Calculated properties

Q: What does r2SCAN give for tetragonal ZnIr2Li4Ge (P-4m2)?
A: The volume is 13.0 Å³/atom.